V_O defect in the vicinity of the interface between Al2O3 and the As-terminated (001) surface of In0.5Ga0.5As, 1.0 Å into the amorphous Al2O3 from interface 1, the upper As-terminated (001) face of In0.5Ga0.5As against Al2O3
functional: HSE
remark: one site in one model; shallow levels aren't counted; includes a wider rearrangement of the stack
stable charge state q for EF anywhere in the In0.5Ga0.5As band gap: 0.00 e